Formula; System; Method; Remark; ¹¹⁵In NMR quadrupolar coupling parameter C_Q [MHz]; η (EFG)
low-density a-InGaZnO4 model with ρ = 5.53 g·cm⁻³; "In atom (bonded to 5 O and 1 H; to 6 O without the defect; 1.95 Å from the defect) at interstitial H (charge -1; as H on metal; nearest metals Zn at 1.8 Å, In at 1.9 Å, Ga at 2.6 Å, Zn at 2.7 Å and Ga at 3.4 Å)"; DFT-r2SCAN; "such values missed their lab check, which had only other elements; a learned potential made the glass; usually not the lowest form at this charge"; 202; 0.48